DFT results

According to DFT-PBEsol, rock-salt TaC (Fm-3m) (-1.5% uniaxial strain along [111]) has a density of states within about 0.2 eV of the Fermi energy of 0.307 states/eV per atom, an average Fermi velocity of 9.580 10⁵ m/s, a strain energy per atom of 3.314 meV per atom and a uniaxial stress (tension positive) of -6.576 GPa.

According to r2SCAN-L, MnFeAl2 (P4/mmm) ((100) in-plane biaxial strain of -1%) has a density of states within about 0.2 eV of the Fermi energy of 0.657 states/eV per atom, an average Fermi velocity of 2.844 10⁵ m/s, a spin polarization near the Fermi level of -60.29 % and a highest spin moment of any atom of 2.318 μB.

According to DFT-PBEsol, Sc2GaP (R-3m) has a density of states within about 0.2 eV of the Fermi energy of 0.445 states/eV per atom, an average Fermi velocity of 5.096 10⁵ m/s, a Hill shear modulus of 35.51 GPa, a Young's modulus (Voigt–Reuss–Hill average) of 92.61 GPa, a C11 of 139.4 GPa and a C12 of 42.35 GPa.

According to WC, CaPtPb2O6 (Cmmm) (+4.5% uniaxial strain parallel to [100]) (remark: doubtful: the average over energy may be far from the value at the Fermi level itself, and can even change the other way) has a density of states within about 0.2 eV of the Fermi energy of 0.236 states/eV per atom.

At the WC level, BaMgPd2Zn2 (P-3m1) ((11-20) in-plane biaxial strain of +0.5%) shows a density of states within about 0.2 eV of the Fermi energy of 0.408 states/eV per atom, a strain energy per atom of 0.315 meV per atom and an average of the two in-plane principal stresses (tension taken as positive) of 0.393 GPa.

At the DFT-r2SCAN level, In3AuBi4 (I-42m) shows a density of states within about 0.2 eV of the Fermi energy of 0.509 states/eV per atom.

According to SCAN, Au3Al (P-6m2) has a density of states within about 0.2 eV of the Fermi energy of 0.278 states/eV per atom and an average Fermi velocity of 7.736 10⁵ m/s.

At the mBEEF level, Cd2Fe3Si (R-3m) shows a density of states within about 0.2 eV of the Fermi energy of 0.494 states/eV per atom, a spin polarization near the Fermi level of -26.45 % and a highest spin moment of any atom of 2.548 μB.

According to WC, Mo2Cu (I4/mmm) (on the lattice of Mo2Al) has a density of states within about 0.2 eV of the Fermi energy of 1.046 states/eV per atom and an average Fermi velocity of 3.028 10⁵ m/s.

According to SCAN, NiCu2Al3 (Cmmm) has a density of states within about 0.2 eV of the Fermi energy of 0.202 states/eV per atom.

At the DFT-HSE06 level, NbVN2 (Imm2) (+2.4% uniaxial strain parallel to [001]) shows a density of states within about 0.2 eV of the Fermi energy of 0.038 states/eV per atom.

According to DFT-r2SCAN, RuCoPbO6 (P312) (at 8 GPa) has a density of states within about 0.2 eV of the Fermi energy of 0.320 states/eV per atom, a spin polarization near the Fermi level of -13.57 % and a highest spin moment of any atom of 1.563 μB.